First-principles data

[DFT (PBEsol)] substitutional Sn on Mo sites at the (112)[1-10] symmetric tilt grain boundary of C11b-MoSi2, 1 solute atom per 0.82 nm² (remark: not checked against measurements): min E_seg vs. substitutional solute in bulk MoSi2 (E_seg < 0: segregation favored) = -2.73 eV